Task: estimate the PBEsol result for ordered Ge0.5Sn0.5O2 (#14).
Answer: lowest optical phonon at the zone centre (negative if imaginary) 129.0 cm⁻¹, mean lattice thermal conductivity at 300 K 17.71 W/(m K) and mean lattice thermal conductivity at 300 K with a single isotope of each element 18.28 W/(m K)

Q: What does r2SCAN give for PdIn (#221) ([111] axis strained uniaxially by +2.25%)?
A: The lowest optical phonon at the zone centre (negative if imaginary) is 120.2 cm⁻¹.

Q: What does rVV10 give for boron nitride (#42) (+4.5% shear deformation between [100] and [010])?
A: The lowest optical phonon at the zone centre (negative if imaginary) is 749.1 cm⁻¹.

Q: What does SevenNet-l3i5 (machine-learned potential) give for Rh2AgGa3 (#123) (remark: doubtful: it relaxed to a cell whose proportions differ from the given one's by over 8%)?
A: The energy of formation is -0.46 eV/atom.

Task: estimate the HSE06+D3 result for ordered GaSe0.5S0.5 (#156).
Answer: lattice constant a 3.676 Å, lattice constant c 16.14 Å, density 4.405 g/cm³ and mean distance to the nearest neighbour 2.395 Å

Task: estimate the HSE06 result for Ti4ZrC4 (#87).
Answer: lowest optical phonon at the zone centre (negative if imaginary) 191.3 cm⁻¹

Task: estimate the HSE12s result for NbNiSi2 (P4/nmm).
Answer: calculated band gap 0.00 eV

Task: estimate the r2SCAN result for lead metastannate (#63).
Answer: energy of formation -1.57 eV/atom

Q: What does PBEsol give for V4CrFe (#123) (ε_biax = -1% in the (001) plane)?
A: The density of states within about 0.2 eV of the Fermi level is 0.653 states/eV per atom, the energy relative to the unstrained cell is 3.286 meV/atom and the mean in-plane stress, positive in tension is -4.464 GPa.

Q: What does r2SCAN give for Mg3BiI3 (Pm)?
A: The bulk modulus is 13 GPa.

Task: estimate the MACE-MPA-0+D3(BJ) (machine-learned potential) result for Ag2Zn2TeO6 (#12) (at p = 4 GPa) (remark: without LO-TO splitting).
Answer: top optical phonon 620 cm-1

Q: What does HSE06 give for dimanganese arsenide (#129) ([100] axis strained uniaxially by +2%)?
A: The calculated band gap is 0.00 eV.